Computed values

At the HSE06 level, Y6C2TeS3 [C2/m] shows a calculated band-gap energy of 0.00 eV.
At the r²SCAN shifted to the HSE06 gap level, Mg2GaNbN4 [Pmn21] shows a lowest photon energy with direct absorption coefficient α_dir ≥ 1 μm⁻¹ of 4.55 eV, a calculated offset of the absorption onset above the band gap of 0.39 eV, a lowest photon energy with direct absorption coefficient α_dir ≥ 10 μm⁻¹ of 4.90 eV, a direct optical absorption coefficient α at λ = 589 nm of 0.00 per μm and a photovoltaic efficiency limit of a 0.5 μm film from direct optical transitions of 0.0 %.
At the r²SCAN shifted to the HSE06 gap level, CsHgF4 [C2/c, No. 15] shows a calculated offset of the absorption onset above the band gap of 0.03 eV, a lowest photon energy with direct absorption coefficient α_dir ≥ 10 μm⁻¹ of 2.31 eV, a direct optical absorption coefficient α at λ = 589 nm of 0.00 per μm and a photovoltaic efficiency limit of a 0.5 μm film from direct optical transitions of 9.5 %.
At the r²SCAN+rVV10 level, RbSn3As3 [Pnma] shows a calculated smallest same-k valence-to-conduction gap with SOC of 0.94 eV.
At the r²SCAN shifted to the HSE06 gap level, Li2BeGeO4 [I-4, No. 82] shows a lowest photon energy with direct absorption coefficient α_dir ≥ 1 μm⁻¹ of 6.56 eV, a calculated offset of the absorption onset above the band gap of 0.03 eV, a lowest photon energy with direct absorption coefficient α_dir ≥ 10 μm⁻¹ of 6.95 eV, a direct optical absorption coefficient α at λ = 589 nm of 0.00 per μm and a photovoltaic efficiency limit of a 0.5 μm film from direct optical transitions of 0.0 %.
According to r²SCAN+rVV10, Na2SrPaS4 [I-4m2, No. 119] has a mean atomic volume of 24.3 Å³ per atom.
At the r2SCAN level, Y5CSe4 [I4/mmm, No. 139] shows a formation enthalpy of -1.73 eV per atom.
At the r2SCAN level, Ba2ScRuO6 [Fm-3m, No. 225] shows a ΘCW of -327 K.
According to r²SCAN + spin-orbit coupling, NaCr2RhO8 [C2/m, No. 12] has a r2SCAN band gap with spin-orbit coupling of 0.93 eV.
At the r2SCAN level, SrCaMg6 [Amm2, No. 38] shows a lightness in the CIE L*a*b* color space of 91, an a* coordinate in CIELAB color space of 0.00, a CIELAB b* of 4 and a C* of 4.
According to r²SCAN+rVV10, BaLa5Te6 [C2/m] has an occupation n_5p per Ba atom of 6.0, a barium 5p band centre (filled states only, Fermi level at zero) of -14.45 eV, an occupation n_5d per La atom of 2.2, an occupation n_4f per La atom of 0.2, a lanthanum 4f band centre (filled states only, Fermi level at zero) of -2.06 eV and an occupation n_5s per Te atom of 1.6.
According to r²SCAN+rVV10, BaB2Te2S6 [P-1] has a me* (DOS) of 2.5 m_e, an effective conduction band density of states (300 K) of 1e+20 cm⁻³, an E_CB2 − E_CB1 of 0.64 eV, a hole effective mass of 1.8 m_e, a valence-band density-of-states effective mass of 2.8 m_e and a 300 K effective density of valence-band states NV of 1.2e+20 cm⁻³.